First-principles data

When a substitutional silver impurity at the silicon site in zinc-blende Si0.5Ge0.5 (an ordered alloy, charge -2, spin 1/2, about C1 symmetry, nucleus: Si with 4 Ge at 2.39 to 2.41 Å, 6.06 Å from the atom with the most spin) is calculated with r2SCAN on HSE06 geometries, the spin-up minus spin-down electron count in the atom's Voronoi cell is 0.028 electrons.

We ran harmonic transition-state theory on optB88-vdW//rev-vdW-DF2 on the reaction SiOCH(CH3)2* → CH3CH(CH3)O* + Si* on Si/Ti-terminated C54-TiSi2(131) (axes a < b < c) (remark: the same calculation in rev-vdW-DF2 missed its lab check on barriers) and found that its lg(k_fwd/s⁻¹) at 200 °C is 11.9, its lg(k_fwd/s⁻¹) at 300 °C is 12.1, its lg(k_fwd/s⁻¹) at 400 °C is 12.2 and its log10(k_rev/s⁻¹) at 300 °C, per site at unit coverages is 7.7.

We ran r2SCAN on r2SCAN+rVV10 geometries on an F atom (bonded to W, and to Ta of the surface; F-W 2.10 Å, F-surface Ta 2.13 Å; one of 4 alike) of intact adsorbed WF6 on clean (100) facet of the cubic polymorph of TaN (distorted structure) (coverage 0.65 per nm²) (remark: the thin slab distorts; the surface is metastable, as it has a lower form; a lower magnetic state wasn't used; a bond of the surface opens) and found that its atoms-in-molecules (AIM) charge on F in the ground state is -0.71 e, its q_Bader(F) with the core hole (hole charge included) is -0.03 e, its Bader electrons gained by the adsorbate upon core-hole creation (overestimates the charge transfer) is 0.53 and its initial-state F 1s CLS range over like atoms (max − min) is 0.68 eV.

We ran LAK ΔSCF on r2SCAN geometries on an O atom (neighbours Ga at 1.93 Å (which has 4 O), Zn at 2.00 Å (4 O), Zn at 2.04 Å (4 O), Ga at 2.14 Å (4 O); 2.56 Å from the defect) at an O vacancy holding one H (charge +1; as H on metal; the missing O was bonded to 3 Ga; nearest metals Ga at 1.9 Å, Ga at 2.4 Å, Ga at 2.8 Å, Zn at 2.9 Å and Zn at 3.4 Å) in a-GaZnO (Ga:Zn = 1:1) (remark: not checked against measurements; a learned potential made the glass; without the cell's charged background, about 0.2 eV higher per unit of positive charge) and found that its core-electron binding energy shift ΔCEBE of O 1s from the O mean in the defect-free film is 0.36 eV.

We ran PBEsol on HSE06 geometries on a complex of a substitutional phosphorus impurity at the silicon site and a substitutional phosphorus impurity at the carbon site in 4H-SiC (4H polytype, charge +1, spin 1/2, on the hexagonal site of C and the quasi-cubic site of Si, about Cs symmetry, nucleus: Si with 4 C at 1.88 to 1.90 Å, 2.78 Å from the atom with the most spin) (remark: this charge is never the stable one) and found that its spin-up minus spin-down electron count in the atom's Voronoi cell is 0.041 electrons.

When the band of the C-H stretch of CH3 bonded to N (the 2nd highest in wavenumber of 6 such; 2 modes per cell) at the reacting site after the step Hf(NMe2)4 → Hf(NMe2)3* + NMe2* on bare (10-10) surface of AlN (0.9 nm² cell) is calculated with rev-vdW-DF2 (remark: not checked against measurements; the product may have lower forms), the IR intensity per cell with the field normal to the surface is 0.3 km/mol.

When the reaction PH3(g) → PH2* + H* (dissociative adsorption; PH2 goes to the In rest atom and H to the In adatom) at an adatom and the nearest rest atom (bare In and bare In) on clean InN(0001)-(2×2) surface with In adatoms (1.30 nm² cell) is calculated with rev-vdW-DF2//r2SCAN+rVV10 (remark: not checked against measurements; its electronic state is in doubt; the surface has already gained unpaired spins), the E_ads of the unreacted molecule (negative = bound) is -0.79 eV.

When a Zn atom (bonded to 5 O at 1.95 to 2.27 Å) in amorphous Ga-Zn oxide (Ga:Zn = 5:1) (defect-free, quenched sample 6) is calculated with r²SCAN (remark: such values missed their lab check; a learned potential made the glass), the zinc-67 quadrupolar coupling C_Q is 31.5 MHz and the electric field gradient asymmetry parameter is 0.12.

When Mg on Al's site next to Mg on Al's site in θ-Al2O3 (C2/m) (in its lowest form at each charge) is calculated with DD-r2SCAN (remark: the pair may not be bound; the supercell may bias an open shell's anisotropy; not checked against measurements), the dE_f/dε_∥ ((001) biaxial strain, tension positive, charge state -1, EF = E_VBM) is -263 meV/% and the ∂E_form/∂ε for [100] uniaxial loading with free lateral relaxation, tensile strain positive, charge -1, Fermi energy at the VBM is -52 meV/%.

We ran LAK on r2SCAN geometries on I-doped In2O3 (Ia-3, 4.17% of O sites substituted, 1.9×10²¹ cm⁻³) (periodic array of neutral dopants, at the undoped r2SCAN lattice, no spin-orbit coupling) (remark: not checked against measurements) and found that its energy shift upon doping of the lowest component of the split valence band maximum is -0.187 eV, its VBM spectral weight (lowest split component) is 14 %, its doping-induced shift of the second-lowest sublevel of the split valence band edge is -0.097 eV, its Bloch spectral weight of the second level of the split VBM in order of increasing energy is 9 %, its shift on doping of the third-lowest level of the split valence band edge is -0.029 eV and its spectral weight of the third-lowest component of the split valence band edge is 49 %.

When the band of the Si-O stretch of OH bonded to Si (mixed with the bend of OH bonded to Si; motion of the slab's own bonds; one mode per cell) at the reacting site before the step Hf-O-H* + Hf(NMe2)4 → Hf-O-Hf(NMe2)3* + HNMe2 (earlier: HfCl4 binds at O-H and loses Cl as HCl, then H2O replaces the grafted group's Cl with OH, releasing HCl (three times)) on OH-terminated α-cristobalite SiO2(101) with 4.9 single Si-OH groups per nm² (1.6 nm² cell) is calculated with GGA-PBEsol, the average interatomic distance in the bonds that stretch is 1.621 angstrom.

When the band of the Si-O stretch of O bonded to Ga and Si (mixed with the scissor of SiH2 bonded to two O; one mode per cell) at the reacting site after the step O-SiH3* + H2O → O-SiH2(OH)* + H2 (earlier: SiH3(NiPr2) binds at O-H and loses NiPr2 as HNiPr2) on a-InGaZnO4 with 6.9 surface OH sites per nm² (1.2 nm² cell) is calculated with GGA-PBEsol (remark: one small patch, and a learned potential made the glass; the product may have lower forms), the average interatomic distance in the bonds that stretch is 1.631 angstrom.

We ran r²SCAN on a complex of a substitutional scandium impurity at the titanium site and a substitutional scandium impurity at the titanium site in antiferrodistortive SrTiO3 (charge 0, atom: Sc with 6 O at 2.02 to 2.09 Å, part of the defect) and found that its QTAIM atomic charge of Sc in the ground state is 2.05 e.

When the reaction Al(Me-amd)(CH3)2* → Al(Me-amd)(CH3)* + CH3* on Al-terminated θ-CuAl2(001) (Me-amd: N,N'-dimethylacetamidinate) is calculated with harmonic transition-state theory on optB88-vdW//rev-vdW-DF2 (remark: the same calculation in rev-vdW-DF2 missed its lab check on barriers; the barrier may be far too high, as the top wasn't joined to the reactant; no saddle, as the path falls straight to the products), the lg(k_fwd/s⁻¹) at 200 °C is 3.8, the lg(k_fwd/s⁻¹) at 300 °C is 5.2, the lg(k_fwd/s⁻¹) at 400 °C is 6.1, the log10(k_rev/s⁻¹) at 300 °C, per site at unit coverages is 3.5 and the reactive sticking coefficient at 300 °C (log10) is -0.2.

We ran PBEsol ΔSCF on r2SCAN+rVV10 geometries on a Ru atom (in HO3Ru; bonded to 3 O, and to 2 Ge of the surface) of reacted RuO4 (split into GeHO3Ru (with GeH from the slab, on Ge) and O (on Ge)) on hydrogen-passivated Ge(100)-2×1 surface with a single H on every dimer atom (coverage 0.78 per nm²) (remark: not checked against measurements; other products may be lower; less sure, as electrons probably drifted into a level that the hole pulls down; less sure for a transition metal in a compound) and found that its Ru 3d5/2 XPS peak shift in binding energy, referenced to Ru with 4 bonded O neighbours in RuO4 vapour is -8.36 eV.

When a free-standing HfO2 slab (parent phase: polar orthorhombic Pca21, orientation: (101), cation layers: 8) (polar axis c, 1×2 cell, with 3 × (F⁻ added on the positive face and O replaced by F on the negative face) per 73 Å² cell) is calculated with PBEsol on r2SCAN+rVV10 geometries (remark: not checked against measurements; includes the effect of the field from its faces' net charge; the bare film is only metastable), the total-energy change from the pristine slab per charge pair introduced at the surfaces, with HF as reactant and H2O as product (negative = exothermic) is -3.354 eV.

When a complex of a hydrogen interstitial defect and a hydrogen interstitial defect in romarchite (SnO) (charge +2, C1 symmetry, local vibrational mode: the highest of 6, mainly a stretch of O-H) is calculated with r²SCAN (remark: the structure may be metastable in r2SCAN; the neighbours' giving way would lower it by roughly 2%), the 1D anharmonic fundamental frequency along this mode is 3124 cm⁻¹, the anharmonic wavenumber of the first overtone is 5956 cm⁻¹, the anharmonic fundamental wavenumber with deuterium substituted for hydrogen is 2329 cm⁻¹, the frequency ratio r = ω_H/ωD including anharmonicity is 1.341 and the percentage change in wavenumber from harmonic to anharmonic is -7.7 %.

When Zn-doped rutile TiO2 (1 Zn on Ti sites and 1 on interstitial sites per 16 f.u.) (lowest arrangement found, stress-free, space group Cm, the ideal rutile cell's axes a ≤ b, single domain at 0 K and fixed strain) is calculated with r2SCAN+rVV10 with PBEsol's Born charges and ε∞ (remark: this method missed its lab check; the rutile cell can't hold a distortion that may lower it; undoped rutile TiO2 comes out much too soft), the lowest principal static k-value is 73.8, the intermediate principal static dielectric constant is 125 and the maximum principal static relative permittivity is 144.

When an O atom (neighbours Ga at 1.93 Å (which has 5 O), In at 2.02 Å (4 O), In at 2.11 Å (5 O); 3.42 Å from the defect) at interstitial H (charge -1; as H on metal; nearest metals In at 1.8 Å, In at 2.0 Å, Ga at 2.8 Å, Ga at 2.8 Å and In at 3.2 Å) in a-InGaO (In:Ga = 1:5) is calculated with r2SCAN ΔSCF (remark: not checked against measurements; a learned potential made the glass; usually not the lowest form at this charge; includes a lasting rearrangement of the glass; without the cell's charged background, about 0.2 eV higher per unit of positive charge), the core-electron binding energy shift ΔCEBE of O 1s from the O mean in the defect-free film is -0.59 eV.

When CH3CH(CH3)OH* → CH3CH(CH2)OH* + H* on Ru(0001) already carrying 2.9 × 10¹⁴ PF3/cm² (1.02 nm² cell) is calculated with harmonic transition-state theory on rev-vdW-DF2 (remark: this method missed its lab check on clean surfaces' barriers; may be too fast, as any rise to the separated fragments isn't counted), the lg(k_fwd/s⁻¹) at 200 °C is 7.1, the lg(k_fwd/s⁻¹) at 300 °C is 7.9 and the lg(k_fwd/s⁻¹) at 400 °C is 8.5.

We ran BEEF-vdW on rev-vdW-DF2 geometries on an ordered monolayer of the alcohol C18H38O (R-OH → RO* + ½ H2, R = octadecyl) on bare Al(111) (4.84 molecules per nm², 1 per cell) (remark: not checked against measurements; a thicker slab binds a little more weakly) and found that its average reaction energy per adsorbate (uncoated surface and gas as reference, negative = favourable) is -1.90 eV.

When a Zn atom (bonded to 4 O at 1.89 to 2.07 Å) in amorphous In-Ga-Zn oxide (In:Ga:Zn = 1:1:4) (defect-free, quenched sample 6) is calculated with HSE06 on r2SCAN geometries (remark: such values missed their lab check; a learned potential made the glass; the sign means little, as η is near 1), the zinc-67 quadrupolar coupling C_Q is -23.4 MHz.

When the gas-phase silylation YCl3 + Si2Cl6 → Y(SiCl3)Cl2 + SiCl4 is calculated with PBE0-D3(BJ)//ωB97X-D3(BJ) (remark: not checked against measurements; the saddle lies below the separated products), the enthalpic barrier at 298 K from infinitely separated reactants along the singlet reaction path is 49.6 kJ mol⁻¹.

We ran DD-PBE0 on HSE06 geometries on Fe on Ga's site next to Zn on Ga's site in wurtzite GaN (P63mc) (charge -1, spin 5/2, about Cs symmetry) and found that its net spin magnetization summed over all Fe sites is 4.05 electrons, its net spin magnetization summed over all Ga sites is 0.12 electrons, its net spin magnetization summed over all N sites is 0.81 electrons and its net spin magnetization summed over all Zn sites is 0.01 electrons.